First-principles data

According to r2SCAN+rVV10, a (0001) slab of rhombohedral CaSiTe<sub>3</sub> (R-3) has a surface energy per unit area of 0.18 J/m2.

According to DFT-r2SCAN, a (210) slab of orthorhombic TaIrGe (Pnma) has a surface energy per unit area of 1.85 J/m2.

According to r2SCAN+rVV10, a (100) slab of A15 Nb<sub>3</sub>Ge (Pm-3n) has a surface energy per unit area of 2.43 J/m2.

At the DFT-r2SCAN level, a (10-10) slab of hexagonal Ba<sub>3</sub>Ca<sub>4</sub>H<sub>12</sub>Cl<sub>2</sub> (P-6) shows a surface energy per unit area of 0.45 J/m2.

According to r2SCAN+rVV10, a (101) slab of tetragonal Ca<sub>2</sub>TiO<sub>4</sub> (I4/mmm) (remark: perhaps lowered by a distortion) has a surface energy per unit area of 1.16 J/m2.

At the DFT-r2SCAN level, a (10-10) slab of hexagonal Ta<sub>4</sub>PtC<sub>3</sub> (P6<sub>3</sub>/mmc) shows a surface energy per unit area of 2.08 J/m2.

At the r2SCAN+rVV10 level, a (100) slab of cubic CdSc<sub>2</sub>Te<sub>4</sub> (Fd-3m) shows a surface energy per unit area of 0.56 J/m2.

At the DFT-r2SCAN level, a (001) slab of tetragonal Mg<sub>5</sub>Rh<sub>4</sub>Hg<sub>2</sub> (P4/mmm) (another termination) shows a surface energy per unit area of 0.42 J/m2.

According to DFT-r2SCAN, the (110) surface of AgHgVO4 (Fdd2) has a surface energy per unit area of 0.62 J/m2.

At the DFT-r2SCAN level, a (211) slab of tetragonal BaPb<sub>9</sub>W<sub>10</sub>O<sub>40</sub> (I-4) shows a surface energy per unit area of 0.36 J/m2.

According to DFT-r2SCAN, the (010) surface of Sc4Hf3ZrFe16 (Cmm2) has a surface energy per unit area of 2.44 J/m2.

At the r2SCAN+rVV10 level, the (001) surface of Cs4CdSb4As10 (C2) shows a surface energy per unit area of 0.13 J/m2.